Computed values

According to DFT-PBE, cassiterite (SnO2) has a ΔE_f of -1.61 eV/atom. In the lab, SnO2 (P42/mnm) shows a formation enthalpy of -2.01 eV/atom (cassiterite, 298 K).

At the DFT (r2SCAN) level, a (010) slab of TaWMo2 (Cmm2, no. 35) (film 4.6 angstroms in thickness) shows a work function of 4.59 eV.